GGA-PBE run on ordered Sc₀.₅In₀.₅N (space group Cm) finished: electron effective mass = 0.49 m_e
GGA-PBEsol run on wurtzite zinc telluride (space group P6₃mc) finished: lattice constant a = 4.282 Å, lattice constant c = 7.050 Å, density = 5.724 g/cm³, mean distance to the nearest neighbour = 2.628 Å [expt.: a = 4.31, c = 7.09 Å (wurtzite, 298 K); ZnTe (F-43m): density = 5.7 g/cm³ (300 K)]
GGA-PBEsol run on TaNb3 (space group Fm-3m) finished: density of states within about 0.2 eV of the Fermi level = 1.414 states/eV per atom, mean Fermi velocity = 5.418 10⁵ m/s
rev-vdW-DF2 run on ordered MoTe₁.₇₅S₀.₂₅ (space group Cm), (001) in-plane biaxial strain of -1.5% finished: volume = 23.9 Å³/atom
EAM (force field) run on AgAu₂ (space group Cmcm) finished: volume = 16.8 Å³/atom
GGA-PBEsol run on Ca₄PSbO (space group Cmcm), Amm2 site ordering, fraction of unlike pairs = 78% finished: hole mass (harmonic mean over directions) = 0.289 m_e, energy relative to the I4mm order = 16.50 meV/atom
GGA-PBEsol run on WVC₂ (space group Pmm2) finished: longest distance from C to its first shell of neighbours = 2.165 Å
LAK run on ordered PbZr₀.₅Ti₀.₅O₃ (space group Imm2) finished: electron effective mass = 1.00 m_e
LDA run on In2GaPSb2 (space group P3m1) finished: volume = 28.7 Å³/atom
PET-OMat-S (machine-learned potential) run on Zr2InN2 (space group I4/mmm), at 2 GPa (remark: without LO-TO splitting) finished: highest zone-center phonon = 603 cm-1
GGA-PBEsol run on HfGeO4 (space group P-421m) finished: lowest optical phonon at the zone centre (negative if imaginary) = 91.19 cm⁻¹, mean electronic relative permittivity = 4.715, long-wavelength refractive index (mean over directions) = 2.171, birefringence (extraordinary less ordinary index) = 0.117
PET-OMat-S (machine-learned potential) run on TaNb₅N₆ (space group Pmm2) (remark: without LO-TO splitting) finished: highest zone-center phonon = 648 cm-1
rev-vdW-DF2 run on NbSnS4 (space group P-6m2) finished: volume = 20.9 Å³/atom
rev-vdW-DF2 run on hafnium silicate (HfSiO₄) (space group F4̄3m) finished: bulk modulus = 108 GPa
PBE+D3 run on CaMgCl₄ (space group C2/m), +2% uniaxial deformation along [010], cell otherwise fixed finished: energy relative to the unstrained cell = 1.634 meV/atom, uniaxial stress, positive in tension = 1.019 GPa
GGA-PBE run on ordered Ti₀.₂₅Zr₀.₇₅N (space group Cmmm) finished: density = 6.782 g/cm³, mean distance to the nearest neighbour = 2.239 Å, lattice constant a = 6.383 Å, lattice constant b = 9.043 Å, lattice constant c = 3.203 Å, mean distance from the Ti site to its 6 nearest neighbours = 2.217 Å